First-principles data

mBEEF gives trigonal MgMnTeO6 (#149) (remark: not the ground state) a maximum site-projected spin moment of 2.776 Bohr magnetons.
revPBE0 gives monoclinic Li2MoOF5 (#8) a maximum site-projected spin moment of 0.939 Bohr magnetons.